Relaxed structures from a DFT study of Ni substituting for Ru at the metastable form of the coincidence interface of RuAl(110) with O-terminated α-quartz SiO2(0001)

They can include metastable forms and reference structures, such as a clean host or a free molecule. Learned potentials proposed many of the starting structures, and made any amorphous part.

A periodic cell (Al66NiO72Ru65Si30, net moment 4.5 μB), relaxed in r2SCAN with the first 38 atoms held:
234
Lattice="0 8.4365 0 -14.9137 0 0 -0.3775 -0.368 24.6038" pbc="T T T"
Si -12.149 1.539 21.187
Si -7.109 1.477 21.15
Si -4.589 5.694 21.161
Si -9.642 5.775 21.164
Si -2.191 1.655 21.312
Si -14.53 5.957 21.252
O -5.841 2.028 22.003
O -3.254 6.054 22.018
O -13.243 0.809 22.143
O -10.845 1.827 22.109
O -10.687 4.999 22.146
O -5.65 5.104 22.238
O -13.221 6.101 22.187
O -8.434 6.204 22.179
O -8.008 0.705 22.294
O -0.905 1.721 22.322
O -3.345 1.263 22.426
O -0.666 5.483 22.448
Al -5.066 1.272 23.49
Al -14.29 1.354 23.508
Al -2.251 5.518 23.451
Ru -9.938 3.483 23.61
Ru -6.444 3.463 23.625
Al -11.145 5.762 23.739
Ru -9.379 7.643 23.668
Ru -12.75 7.711 23.694
Ru -3.587 7.673 23.72
Al -10.987 1.09 23.755
Al -8.199 1.656 23.828
Ru -0.695 3.489 23.822
Al -8.128 5.328 23.751
Al -14.022 5.457 23.793
Ru -6.732 7.784 23.785
Al -2.129 1.328 23.922
Ru -3.637 3.45 23.909
Al -5.231 5.747 23.873
Ru -0.716 7.587 23.914
Ru -12.616 3.34 23.998
Ru -6.236 1.713 1.111
Ru -12.245 1.821 1.059
Ru -3.234 5.902 1.115
Ru -9.24 5.957 1.145
Ru -9.254 1.725 1.19
Ru -0.244 1.701 1.208
Ru -3.337 1.762 1.188
Al -7.758 3.843 1.172
Ru -12.212 5.905 1.17
Ru -6.295 5.965 1.187
Ru -0.341 6.007 1.153
Al -10.737 8.049 1.159
Al -4.748 8.05 1.209
Al -1.733 3.815 1.309
Al -13.832 3.888 1.343
Al -10.617 3.866 1.324
Al -4.846 3.867 1.265
Al -13.65 8.059 1.261
Al -7.777 8.064 1.264
Al -1.855 8.105 1.284
Al -13.687 1.728 3.33
Al -10.757 1.741 3.308
Al -7.724 1.712 3.299
Al -4.803 1.742 3.316
Al -1.791 1.724 3.31
Ru -12.223 3.845 3.34
Ru -3.281 3.83 3.329
Ru -6.295 3.855 3.318
Al -10.715 5.942 3.306
Al -4.739 5.944 3.275
Al -13.722 5.955 3.306
Al -7.783 5.972 3.308
Al -1.802 5.955 3.318
Ru -12.207 8.054 3.302
Ru -9.265 8.071 3.312
Ru -6.251 8.051 3.318
Ru -3.291 8.065 3.32
Ru -0.286 8.057 3.327
Ru -9.207 3.826 3.356
Ru -0.304 3.837 3.392
Ru -12.225 1.717 5.448
Ru -9.244 1.746 5.438
Ru -6.248 1.745 5.449
Ru -3.29 1.73 5.422
Ru -0.291 1.728 5.429
Al -4.761 3.844 5.399
Ru -12.221 5.943 5.427
Ru -9.248 5.93 5.444
Ru -6.247 5.948 5.395
Ru -0.297 5.938 5.416
Ru -3.271 5.952 5.43
Al -13.714 8.049 5.436
Al -10.745 8.054 5.418
Al -7.76 8.063 5.408
Al -4.747 8.06 5.41
Al -1.785 8.06 5.422
Al -13.681 3.832 5.475
Al -10.761 3.831 5.45
Al -7.735 3.84 5.473
Al -1.807 3.834 5.469
Al -7.729 1.72 7.527
Al -1.805 1.738 7.498
Ru -0.279 3.827 7.545
Al -13.743 5.938 7.497
Al -10.741 5.932 7.542
Al -1.77 5.934 7.544
Al -7.698 5.968 7.474
Al -4.749 5.964 7.494
Ru -9.283 8.047 7.513
Ru -0.327 8.044 7.545
Ru -6.193 8.08 7.483
Ru -3.252 8.052 7.549
Al -13.728 1.715 7.552
Al -10.766 1.724 7.551
Al -4.732 1.727 7.622
Ru -12.21 3.836 7.633
Ru -9.219 3.829 7.608
Ru -6.22 3.833 7.582
Ru -3.323 3.844 7.551
Ru -12.237 8.032 7.557
Al -7.737 8.064 9.35
Al -1.8 3.934 9.474
Al -13.756 8.056 9.544
Ru -7.7 3.91 9.629
Ru -6.183 6.006 9.639
Ni -3.262 5.958 9.584
Al -4.667 8.072 9.63
Ru -9.275 1.68 9.671
Al -13.787 3.765 9.678
Al -10.591 3.808 9.738
Al -4.764 3.876 9.732
Ru -12.322 5.897 9.742
Ru -9.167 5.97 9.706
Al -10.854 8.028 9.651
Al -1.797 7.99 9.651
Ru -12.269 1.693 9.798
Ru -6.258 1.719 9.795
Ru -0.395 1.717 9.751
Ru -3.149 1.774 9.824
Ru -0.281 5.933 9.807
Ru -6.831 8.249 11.543
Ru -10.718 5.872 11.57
Ru -9.143 8.008 11.573
Al -7.85 2.412 11.686
Ru -12.135 3.675 11.682
Al -1.912 5.719 11.687
Al -13.93 1.289 11.848
Al -4.626 1.629 11.82
Ru -10.764 1.744 11.791
Al -1.43 2.649 11.8
Al -7.045 5.648 11.902
Al -13.505 6.36 12.08
O -2.235 4.103 12.658
O -4.948 0.154 12.789
O -7.374 4.137 12.76
O -14.412 8.118 12.758
O -13.554 4.725 12.937
O -10.306 0.241 13.089
O -8.976 2.393 13.115
O -14.878 2.459 13.063
O -4.509 2.823 13.081
O -12.044 6.734 13.123
O -1.774 6.772 13.051
O -6.656 6.724 13.282
Si -3.417 3.717 13.795
Si -0.77 7.756 13.792
Si -14.04 3.575 13.972
Si -8.353 3.609 13.969
Si -5.811 7.92 13.991
Si -11.233 7.763 14.054
O -1.62 0.579 14.376
O -4.104 5.017 14.438
O -9.432 4.681 14.505
O -6.825 0.57 14.639
O -12.27 0.287 14.827
O -12.852 2.832 14.819
O -2.628 2.922 14.959
O -14.947 4.381 15.035
O -14.97 7.043 15.061
O -10.24 7.067 15.129
O -7.455 3.096 15.207
O -4.889 7.37 15.193
Si -2.043 1.569 15.594
Si -12.257 1.617 15.734
Si -9.59 5.73 15.742
Si -4.421 5.927 15.734
Si -7.032 1.654 15.812
Si -14.599 5.719 15.884
O -10.751 1.891 16.274
O -13.036 5.796 16.28
O -0.726 1.93 16.447
O -8.132 5.971 16.388
O -3.141 0.959 16.613
O -5.65 1.849 16.614
O -3.055 6.123 16.563
O -5.581 5.29 16.676
O -8.227 1.152 16.769
O -10.58 5.161 16.892
O -13.183 1.323 17.023
O -0.537 5.622 17.24
Si -9.677 1.431 17.415
Si -6.997 5.492 17.446
Si -4.458 1.242 17.509
Si -12.037 5.482 17.516
Si -14.661 1.48 17.639
Si -2.063 5.66 17.736
O -10.098 0.044 18.133
O -4.898 -0.155 18.178
O -7.422 4.11 18.18
O -2.466 4.19 18.242
O -15.19 0.089 18.267
O -12.569 4.184 18.316
O -9.572 2.618 18.507
O -11.994 6.734 18.539
O -6.879 6.641 18.577
O -4.174 2.291 18.709
O -14.62 2.594 18.809
O -2.11 6.718 18.957
Si -8.504 3.564 19.267
Si -5.923 7.72 19.294
Si -11.042 7.824 19.269
Si -3.412 3.539 19.366
Si -13.571 3.639 19.458
Si -1.128 7.882 19.477
O -6.79 0.485 19.919
O -11.914 0.578 19.911
O -4.424 4.646 19.937
O -9.248 4.825 19.925
O -14.425 4.846 20.102
O -2.068 0.551 20.167
O -7.825 2.748 20.471
O -10.221 7.12 20.465
O -5.105 7.07 20.508
O -12.734 2.942 20.639
O -2.5 3.066 20.623
O -15.021 7.333 20.596

A periodic cell (Al66NiO72Ru65Si30, net moment 2.7 μB), relaxed in r2SCAN with the first 38 atoms held:
234
Lattice="0 8.4365 0 -14.9137 0 0 -0.3775 -0.368 24.6038" pbc="T T T"
Si -12.149 1.539 21.187
Si -7.109 1.477 21.15
Si -4.589 5.694 21.161
Si -9.642 5.775 21.164
Si -2.191 1.655 21.312
Si -14.53 5.957 21.252
O -5.841 2.028 22.003
O -3.254 6.054 22.018
O -13.243 0.809 22.143
O -10.845 1.827 22.109
O -10.687 4.999 22.146
O -5.65 5.104 22.238
O -13.221 6.101 22.187
O -8.434 6.204 22.179
O -8.008 0.705 22.294
O -0.905 1.721 22.322
O -3.345 1.263 22.426
O -0.666 5.483 22.448
Al -5.066 1.272 23.49
Al -14.29 1.354 23.508
Al -2.251 5.518 23.451
Ru -9.938 3.483 23.61
Ru -6.444 3.463 23.625
Al -11.145 5.762 23.739
Ru -9.379 7.643 23.668
Ru -12.75 7.711 23.694
Ru -3.587 7.673 23.72
Al -10.987 1.09 23.755
Al -8.199 1.656 23.828
Ru -0.695 3.489 23.822
Al -8.128 5.328 23.751
Al -14.022 5.457 23.793
Ru -6.732 7.784 23.785
Al -2.129 1.328 23.922
Ru -3.637 3.45 23.909
Al -5.231 5.747 23.873
Ru -0.716 7.587 23.914
Ru -12.616 3.34 23.998
Ru -6.236 1.715 1.112
Ru -12.245 1.821 1.06
Ru -3.234 5.907 1.116
Ru -9.242 5.958 1.144
Ru -9.256 1.726 1.19
Ru -0.245 1.702 1.209
Ru -3.335 1.761 1.192
Al -7.759 3.843 1.173
Ru -12.215 5.906 1.173
Ru -6.295 5.966 1.186
Ru -0.339 6.008 1.154
Al -10.739 8.049 1.16
Al -4.751 8.053 1.207
Al -1.734 3.817 1.305
Al -13.831 3.888 1.346
Al -10.62 3.867 1.325
Al -4.844 3.867 1.261
Al -13.65 8.06 1.265
Al -7.776 8.066 1.265
Al -1.853 8.105 1.285
Al -13.681 1.73 3.331
Al -10.763 1.743 3.314
Al -7.728 1.713 3.299
Al -4.804 1.745 3.319
Al -1.788 1.725 3.31
Ru -12.224 3.847 3.344
Ru -3.276 3.834 3.327
Ru -6.292 3.854 3.315
Al -10.72 5.942 3.31
Al -4.738 5.944 3.267
Al -13.724 5.956 3.318
Al -7.789 5.973 3.3
Al -1.788 5.957 3.317
Ru -12.206 8.055 3.307
Ru -9.269 8.073 3.312
Ru -6.248 8.054 3.319
Ru -3.292 8.066 3.321
Ru -0.286 8.061 3.331
Ru -9.212 3.826 3.355
Ru -0.306 3.836 3.394
Ru -9.252 1.745 5.44
Ru -3.284 1.734 5.423
Ru -0.283 1.731 5.426
Al -4.754 3.842 5.398
Ru -12.225 5.946 5.442
Ru -9.25 5.931 5.439
Ru -6.249 5.949 5.374
Ru -0.301 5.944 5.437
Ru -3.26 5.954 5.416
Al -13.714 8.046 5.44
Al -10.748 8.054 5.428
Al -7.77 8.063 5.406
Al -4.741 8.066 5.416
Al -1.784 8.064 5.429
Ru -12.231 1.716 5.459
Ru -6.256 1.744 5.45
Al -13.685 3.839 5.478
Al -10.766 3.832 5.456
Al -7.74 3.84 5.462
Al -1.801 3.837 5.477
Al -4.752 5.967 7.435
Al -7.744 1.723 7.527
Al -1.796 1.744 7.482
Ru -3.318 3.842 7.55
Al -13.735 5.935 7.528
Al -10.739 5.925 7.544
Al -7.683 5.965 7.454
Ru -9.29 8.037 7.527
Ru -6.207 8.081 7.476
Ru -3.247 8.063 7.548
Al -13.742 1.717 7.574
Al -10.77 1.726 7.56
Al -4.731 1.73 7.598
Ru -12.224 3.835 7.646
Ru -9.214 3.84 7.601
Ru -6.222 3.826 7.564
Ru -0.275 3.835 7.561
Al -1.784 5.944 7.59
Ru -12.245 8.025 7.578
Ru -0.32 8.046 7.551
Al -7.727 8.075 9.351
Al -1.798 3.965 9.497
Ru -7.687 3.933 9.626
Ru -6.115 6.005 9.645
Al -13.78 8.07 9.562
Al -4.696 8.154 9.607
Ru -9.291 1.68 9.68
Al -13.79 3.754 9.709
Al -10.589 3.837 9.695
Al -4.791 3.784 9.717
Ni -12.356 5.883 9.662
Ru -9.111 5.975 9.686
Ru -3.407 5.952 9.69
Al -10.879 7.992 9.664
Al -1.792 7.952 9.671
Ru -12.275 1.682 9.815
Ru -6.275 1.712 9.787
Ru -0.451 1.731 9.777
Ru -3.134 1.765 9.797
Ru -0.177 5.935 9.844
Ru -10.679 5.936 11.48
Ru -6.831 8.232 11.549
Ru -12.075 3.758 11.634
Ru -9.145 8.047 11.564
Al -7.825 2.448 11.671
Al -1.852 5.746 11.709
Al -13.899 1.278 11.849
Al -4.639 1.626 11.806
Ru -10.769 1.8 11.805
Al -1.295 2.732 11.851
Al -7.154 5.664 11.88
Al -13.537 6.325 12.004
O -2.167 4.113 12.7
O -4.964 0.165 12.787
O -7.36 4.15 12.776
O -14.419 8.183 12.779
O -13.454 4.744 12.963
O -12.059 6.818 12.979
O -10.301 0.286 13.086
O -8.964 2.402 13.086
O -14.787 2.496 13.072
O -4.437 2.814 13.053
O -1.754 6.797 13.08
O -6.671 6.735 13.251
Si -3.383 3.725 13.798
Si -0.758 7.8 13.804
Si -13.964 3.608 13.996
Si -8.35 3.603 13.969
Si -11.253 7.774 13.993
Si -5.823 7.917 13.984
O -1.619 0.626 14.373
O -4.106 5.016 14.422
O -9.444 4.646 14.516
O -6.839 0.556 14.646
O -12.275 0.287 14.806
O -12.805 2.85 14.857
O -2.629 2.953 15.002
O -14.91 4.415 15.021
O -10.283 7.029 15.059
O -14.97 7.09 15.086
O -7.456 3.078 15.203
O -4.896 7.362 15.177
Si -2.035 1.591 15.61
Si -12.239 1.599 15.739
Si -9.61 5.726 15.721
Si -4.431 5.919 15.72
Si -7.025 1.644 15.817
Si -14.598 5.753 15.885
O -10.73 1.856 16.277
O -13.037 5.829 16.292
O -8.152 5.99 16.367
O -0.71 1.944 16.456
O -3.124 0.962 16.628
O -5.633 1.846 16.599
O -3.074 6.115 16.565
O -5.603 5.288 16.651
O -8.204 1.147 16.796
O -10.586 5.176 16.892
O -13.171 1.302 17.025
O -0.548 5.623 17.231
Si -9.662 1.416 17.428
Si -7.017 5.502 17.425
Si -4.451 1.242 17.51
Si -12.041 5.491 17.522
Si -14.647 1.473 17.641
Si -2.072 5.66 17.731
O -10.085 0.028 18.142
O -4.9 -0.153 18.176
O -7.444 4.12 18.16
O -2.466 4.189 18.243
O -15.191 0.086 18.265
O -12.572 4.187 18.311
O -9.576 2.609 18.516
O -6.885 6.646 18.561
O -11.996 6.733 18.558
O -4.179 2.292 18.713
O -14.604 2.582 18.817
O -2.116 6.719 18.952
Si -8.506 3.565 19.263
Si -5.928 7.718 19.288
Si -11.04 7.823 19.278
Si -3.412 3.538 19.367
Si -13.565 3.639 19.46
Si -1.131 7.881 19.473
O -6.793 0.48 19.921
O -11.911 0.583 19.91
O -4.424 4.644 19.939
O -9.251 4.825 19.925
O -14.424 4.843 20.104
O -2.068 0.551 20.168
O -7.814 2.753 20.463
O -10.221 7.124 20.477
O -5.111 7.065 20.502
O -12.726 2.947 20.642
O -2.499 3.066 20.624
O -15.025 7.33 20.594

A periodic cell (Al66NiO72Ru65Si30, net moment 1.5 μB), relaxed in r2SCAN with the first 38 atoms held:
234
Lattice="0 8.4365 0 -14.9137 0 0 -0.3775 -0.368 24.6038" pbc="T T T"
Si -12.149 1.539 21.187
Si -7.109 1.477 21.15
Si -4.589 5.694 21.161
Si -9.642 5.775 21.164
Si -2.191 1.655 21.312
Si -14.53 5.957 21.252
O -5.841 2.028 22.003
O -3.254 6.054 22.018
O -13.243 0.809 22.143
O -10.845 1.827 22.109
O -10.687 4.999 22.146
O -5.65 5.104 22.238
O -13.221 6.101 22.187
O -8.434 6.204 22.179
O -8.008 0.705 22.294
O -0.905 1.721 22.322
O -3.345 1.263 22.426
O -0.666 5.483 22.448
Al -5.066 1.272 23.49
Al -14.29 1.354 23.508
Al -2.251 5.518 23.451
Ru -9.938 3.483 23.61
Ru -6.444 3.463 23.625
Al -11.145 5.762 23.739
Ru -9.379 7.643 23.668
Ru -12.75 7.711 23.694
Ru -3.587 7.673 23.72
Al -10.987 1.09 23.755
Al -8.199 1.656 23.828
Ru -0.695 3.489 23.822
Al -8.128 5.328 23.751
Al -14.022 5.457 23.793
Ru -6.732 7.784 23.785
Al -2.129 1.328 23.922
Ru -3.637 3.45 23.909
Al -5.231 5.747 23.873
Ru -0.716 7.587 23.914
Ru -12.616 3.34 23.998
Ru -6.236 1.714 1.11
Ru -12.247 1.819 1.06
Ru -3.237 5.905 1.117
Ru -9.242 5.956 1.143
Ru -9.257 1.725 1.189
Ru -0.245 1.7 1.209
Ru -3.336 1.759 1.19
Al -7.759 3.841 1.173
Ru -12.215 5.905 1.172
Ru -6.297 5.965 1.185
Ru -0.339 6.006 1.153
Al -10.74 8.049 1.159
Al -4.751 8.051 1.208
Al -1.736 3.816 1.307
Al -13.833 3.886 1.345
Al -10.62 3.866 1.324
Al -4.845 3.866 1.262
Al -13.653 8.058 1.266
Al -7.778 8.064 1.266
Al -1.851 8.102 1.286
Al -13.684 1.728 3.334
Al -10.765 1.741 3.309
Al -7.73 1.71 3.295
Al -4.805 1.74 3.317
Al -1.789 1.723 3.308
Ru -12.227 3.846 3.342
Ru -3.282 3.831 3.329
Ru -6.294 3.851 3.317
Al -10.718 5.94 3.304
Al -4.745 5.943 3.272
Al -13.731 5.954 3.315
Al -7.79 5.971 3.303
Al -1.792 5.954 3.312
Ru -12.209 8.051 3.309
Ru -9.273 8.071 3.311
Ru -6.25 8.051 3.32
Ru -3.291 8.063 3.321
Ru -0.288 8.059 3.335
Ru -9.213 3.824 3.354
Ru -0.307 3.833 3.394
Ru -9.255 1.744 5.435
Ru -6.258 1.738 5.446
Ru -3.283 1.73 5.42
Ru -0.289 1.726 5.43
Al -4.763 3.838 5.406
Ru -12.223 5.943 5.427
Ru -9.256 5.926 5.438
Ru -6.258 5.939 5.38
Ru -3.262 5.947 5.411
Ru -0.31 5.94 5.434
Al -13.716 8.046 5.448
Al -10.745 8.052 5.433
Al -7.772 8.058 5.401
Al -4.742 8.059 5.413
Al -1.793 8.059 5.439
Ru -12.23 1.716 5.461
Al -13.688 3.834 5.48
Al -10.769 3.829 5.452
Al -7.743 3.836 5.466
Al -1.806 3.832 5.477
Al -4.749 5.953 7.42
Al -7.738 1.715 7.51
Al -1.798 1.733 7.485
Al -13.737 5.937 7.494
Al -10.742 5.932 7.542
Al -7.708 5.952 7.463
Ru -9.269 8.042 7.532
Ru -6.213 8.071 7.475
Al -13.742 1.714 7.569
Al -10.757 1.719 7.563
Al -4.738 1.725 7.566
Ru -12.214 3.829 7.64
Ru -9.228 3.822 7.596
Ru -6.241 3.813 7.595
Ru -3.325 3.828 7.557
Ru -0.285 3.829 7.558
Al -1.799 5.941 7.596
Ru -12.235 8.035 7.571
Ru -0.327 8.04 7.557
Ru -3.267 8.063 7.567
Al -7.704 8.025 9.364
Al -1.808 3.956 9.499
Ru -7.714 3.921 9.637
Ru -6.1 5.978 9.62
Al -13.753 8.066 9.552
Al -4.76 8.173 9.623
Ru -9.214 1.677 9.675
Ni -6.257 1.733 9.692
Al -13.782 3.736 9.693
Al -10.589 3.789 9.734
Al -4.796 3.758 9.711
Ru -12.308 5.882 9.747
Ru -9.148 5.947 9.714
Ru -3.443 5.953 9.692
Al -1.805 7.945 9.675
Al -10.844 8.023 9.668
Ru -12.259 1.686 9.796
Ru -0.444 1.715 9.782
Ru -3.184 1.752 9.796
Ru -0.196 5.923 9.816
Ru -6.82 -0.048 11.519
Ru -10.675 5.885 11.589
Ru -9.157 8.037 11.568
Al -7.789 2.396 11.671
Ru -12.101 3.694 11.697
Al -1.897 5.725 11.689
Al -13.881 1.283 11.848
Al -4.62 1.606 11.803
Ru -10.758 1.777 11.807
Al -1.317 2.691 11.844
Al -7.161 5.705 11.855
Al -13.482 6.383 12.1
O -2.188 4.087 12.681
O -4.953 0.158 12.79
O -7.332 4.176 12.751
O -14.379 8.119 12.771
O -4.487 2.824 13.03
O -13.523 4.748 12.958
O -10.279 0.271 13.105
O -8.976 2.449 13.066
O -14.809 2.467 13.088
O -12.013 6.758 13.122
O -1.725 6.756 13.069
O -6.738 6.793 13.221
Si -3.406 3.706 13.778
Si -0.741 7.761 13.802
Si -8.335 3.642 13.937
Si -13.994 3.599 13.997
Si -5.846 7.924 13.972
Si -11.211 7.787 14.06
O -1.603 0.586 14.365
O -4.105 4.998 14.423
O -9.413 4.716 14.48
O -6.835 0.578 14.647
O -12.258 0.309 14.824
O -12.81 2.866 14.85
O -2.646 2.904 14.958
O -14.93 4.393 15.044
O -14.948 7.066 15.085
O -10.231 7.089 15.144
O -7.46 3.105 15.185
O -4.927 7.337 15.158
Si -2.041 1.561 15.591
Si -12.239 1.628 15.747
Si -9.578 5.741 15.736
Si -4.429 5.911 15.714
Si -7.027 1.674 15.807
Si -14.591 5.732 15.897
O -10.734 1.887 16.288
O -13.028 5.802 16.293
O -0.726 1.931 16.445
O -8.122 5.977 16.387
O -3.063 6.126 16.543
O -3.137 0.942 16.608
O -5.634 1.87 16.593
O -5.577 5.275 16.672
O -8.205 1.178 16.789
O -10.57 5.156 16.878
O -13.179 1.326 17.024
O -0.544 5.63 17.242
Si -9.661 1.434 17.43
Si -6.991 5.487 17.444
Si -4.456 1.245 17.497
Si -12.021 5.48 17.518
Si -14.658 1.483 17.637
Si -2.075 5.67 17.724
O -10.075 0.044 18.145
O -4.914 -0.147 18.164
O -7.424 4.105 18.174
O -2.475 4.201 18.236
O -15.188 0.095 18.269
O -12.553 4.184 18.32
O -9.576 2.619 18.525
O -11.972 6.734 18.538
O -6.871 6.631 18.58
O -4.166 2.29 18.701
O -14.616 2.602 18.802
O -2.124 6.731 18.942
Si -8.501 3.567 19.27
Si -5.923 7.72 19.291
Si -11.031 7.828 19.274
Si -3.411 3.54 19.362
Si -13.565 3.642 19.457
Si -1.132 7.884 19.472
O -6.793 0.481 19.921
O -11.911 0.58 19.91
O -4.426 4.64 19.941
O -9.244 4.831 19.923
O -14.42 4.848 20.101
O -2.07 0.551 20.169
O -7.818 2.753 20.473
O -10.219 7.125 20.475
O -5.096 7.071 20.501
O -12.735 2.941 20.64
O -2.496 3.065 20.617
O -15.028 7.328 20.591

A periodic cell (Al66NiO72Ru65Si30, net moment 7.2 μB), relaxed in r2SCAN with the first 38 atoms held:
234
Lattice="0 8.4365 0 -14.9137 0 0 -0.3775 -0.368 24.6038" pbc="T T T"
Si -12.149 1.539 21.187
Si -7.109 1.477 21.15
Si -4.589 5.694 21.161
Si -9.642 5.775 21.164
Si -2.191 1.655 21.312
Si -14.53 5.957 21.252
O -5.841 2.028 22.003
O -3.254 6.054 22.018
O -13.243 0.809 22.143
O -10.845 1.827 22.109
O -10.687 4.999 22.146
O -5.65 5.104 22.238
O -13.221 6.101 22.187
O -8.434 6.204 22.179
O -8.008 0.705 22.294
O -0.905 1.721 22.322
O -3.345 1.263 22.426
O -0.666 5.483 22.448
Al -5.066 1.272 23.49
Al -14.29 1.354 23.508
Al -2.251 5.518 23.451
Ru -9.938 3.483 23.61
Ru -6.444 3.463 23.625
Al -11.145 5.762 23.739
Ru -9.379 7.643 23.668
Ru -12.75 7.711 23.694
Ru -3.587 7.673 23.72
Al -10.987 1.09 23.755
Al -8.199 1.656 23.828
Ru -0.695 3.489 23.822
Al -8.128 5.328 23.751
Al -14.022 5.457 23.793
Ru -6.732 7.784 23.785
Al -2.129 1.328 23.922
Ru -3.637 3.45 23.909
Al -5.231 5.747 23.873
Ru -0.716 7.587 23.914
Ru -12.616 3.34 23.998
Ru -6.237 1.712 1.112
Ru -12.243 1.82 1.062
Ru -3.237 5.91 1.117
Ru -9.24 5.958 1.147
Ru -9.254 1.725 1.194
Ru -0.241 1.699 1.208
Ru -3.335 1.76 1.194
Al -7.758 3.842 1.176
Ru -12.212 5.907 1.172
Ru -6.296 5.967 1.187
Ru -0.337 6.012 1.15
Al -10.733 8.05 1.169
Al -4.752 8.053 1.214
Al -1.732 3.819 1.303
Al -13.831 3.889 1.342
Al -10.617 3.866 1.325
Al -4.843 3.867 1.259
Al -13.641 8.061 1.272
Al -7.78 8.065 1.275
Al -1.856 8.105 1.292
Al -13.676 1.728 3.337
Al -10.755 1.744 3.318
Al -7.727 1.716 3.307
Al -4.811 1.743 3.32
Al -1.781 1.723 3.307
Ru -12.225 3.846 3.34
Ru -3.274 3.831 3.32
Ru -6.289 3.852 3.312
Al -10.71 5.942 3.308
Al -4.741 5.942 3.268
Al -13.72 5.958 3.31
Al -7.788 5.969 3.308
Al -1.794 5.96 3.306
Ru -12.194 8.054 3.325
Ru -9.263 8.075 3.338
Ru -6.252 8.051 3.338
Ru -3.301 8.068 3.333
Ru -0.28 8.061 3.332
Ru -9.212 3.825 3.356
Ru -0.301 3.838 3.391
Ru -3.284 1.726 5.412
Ru -0.277 1.734 5.429
Al -10.773 3.836 5.44
Al -4.748 3.842 5.379
Ru -9.248 5.932 5.449
Ru -0.305 5.943 5.416
Ru -12.214 5.956 5.427
Ru -6.246 5.951 5.384
Ru -3.263 5.963 5.407
Al -1.777 8.066 5.425
Ru -12.214 1.717 5.473
Ru -9.245 1.741 5.459
Ru -6.258 1.74 5.463
Al -13.674 3.837 5.481
Al -7.735 3.839 5.452
Al -1.802 3.837 5.466
Al -13.706 8.055 5.45
Al -10.712 8.056 5.49
Al -7.762 8.063 5.46
Al -4.772 8.07 5.466
Al -7.693 5.957 7.449
Al -4.737 5.976 7.433
Al -1.793 1.748 7.471
Ru -6.205 3.828 7.536
Ru -3.316 3.843 7.532
Al -13.758 5.95 7.462
Al -10.74 5.948 7.539
Ru -3.236 8.062 7.55
Ru -0.317 8.055 7.55
Al -13.72 1.724 7.582
Al -10.752 1.71 7.587
Al -7.738 1.707 7.559
Al -4.724 1.715 7.587
Ru -9.243 3.822 7.57
Ru -0.275 3.832 7.553
Al -1.78 5.943 7.572
Ru -12.228 8.034 7.595
Ru -6.241 8.066 7.593
Ru -12.2 3.849 7.661
Ru -9.224 8.037 7.652
Ru -7.694 3.991 9.537
Al -1.802 3.989 9.488
Ru -6.089 5.969 9.63
Al -13.772 8.1 9.553
Al -4.677 8.211 9.599
Ru -9.255 1.688 9.723
Al -13.808 3.719 9.695
Al -4.727 3.775 9.705
Ru -12.404 5.879 9.699
Ru -9.105 6.005 9.656
Ru -3.422 5.974 9.717
Al -1.779 7.943 9.67
Al -10.881 8.05 9.708
Al -7.609 8.108 9.746
Ru -0.464 1.724 9.782
Ru -6.257 1.793 9.778
Ru -3.102 1.778 9.78
Al -10.549 3.835 9.752
Ru -0.197 5.929 9.846
Ru -12.255 1.71 9.863
Ru -10.792 5.926 11.467
Al -7.732 2.573 11.617
Ni -4.821 6.797 11.639
Ru -9.305 7.894 11.598
Ru -12.1 3.696 11.702
Al -1.961 5.743 11.721
Al -13.95 1.251 11.842
Al -4.717 1.602 11.776
Al -1.324 2.731 11.846
Al -7.475 5.967 11.828
Ru -10.665 1.83 11.858
Al -13.549 6.374 12.114
O -7.513 4.328 12.638
O -2.207 4.088 12.706
O -4.75 0.086 12.759
O -14.429 8.119 12.785
O -4.487 2.782 13.046
O -13.504 4.744 12.986
O -8.808 2.358 13.061
O -14.813 2.476 13.075
O -12.055 6.805 13.064
O -6.511 6.753 13.103
O -1.776 6.766 13.11
O -10.287 0.322 13.178
Si -3.433 3.697 13.791
Si -0.779 7.767 13.829
Si -8.319 3.656 13.903
Si -5.777 7.951 13.89
Si -14 3.592 14.008
Si -11.238 7.781 14.051
O -1.61 0.611 14.387
O -4.131 5.012 14.405
O -6.776 0.65 14.464
O -9.465 4.598 14.531
O -12.828 2.83 14.845
O -12.295 0.262 14.858
O -2.676 2.925 14.994
O -7.342 3.158 15.096
O -14.938 4.386 15.051
O -10.273 7.013 15.104
O -14.97 7.061 15.096
O -4.953 7.37 15.162
Si -2.054 1.581 15.612
Si -6.999 1.687 15.69
Si -9.613 5.688 15.732
Si -4.45 5.936 15.697
Si -12.262 1.598 15.755
Si -14.607 5.727 15.906
O -10.758 1.872 16.28
O -13.045 5.799 16.305
O -8.148 5.953 16.36
O -5.642 1.816 16.546
O -0.737 1.955 16.462
O -3.078 6.133 16.528
O -3.134 0.938 16.628
O -8.224 1.186 16.62
O -5.59 5.296 16.66
O -10.588 5.139 16.903
O -13.195 1.323 17.041
O -0.564 5.622 17.247
Si -9.635 1.426 17.372
Si -7.006 5.5 17.426
Si -4.473 1.234 17.488
Si -12.036 5.487 17.531
Si -14.675 1.484 17.649
Si -2.1 5.669 17.716
O -10.033 0.045 18.125
O -4.914 -0.154 18.17
O -7.408 4.122 18.179
O -2.504 4.198 18.22
O -0.3 0.092 18.265
O -12.57 4.196 18.339
O -9.516 2.604 18.471
O -11.965 6.758 18.528
O -6.9 6.656 18.553
O -4.211 2.299 18.683
O -14.625 2.592 18.824
O -2.144 6.724 18.941
Si -8.488 3.567 19.261
Si -5.936 7.718 19.285
Si -11.004 7.842 19.257
Si -3.433 3.533 19.351
Si -13.576 3.638 19.469
Si -1.148 7.874 19.471
O -6.797 0.483 19.919
O -11.88 0.595 19.902
O -4.433 4.637 19.944
O -9.254 4.814 19.926
O -14.434 4.841 20.11
O -2.08 0.539 20.178
O -7.816 2.754 20.471
O -10.203 7.124 20.46
O -5.116 7.061 20.496
O -12.74 2.942 20.65
O -2.507 3.052 20.597
O -15.032 7.322 20.582
